Formula & Case & Method & Result \\
\hline
gaseous NCl3⁺ & doublet, cation of: nitrogen trichloride & ωB97X-D3(BJ) & zero-point energy 0.198 eV \\
gaseous ScCl2(SH) & name: dichloro(sulfanyl)scandium & ωB97X-D3(BJ) & zero-point energy 0.311 eV; lowest harmonic wavenumber 72 cm-1; highest harmonic wavenumber 2720 cm-1 \\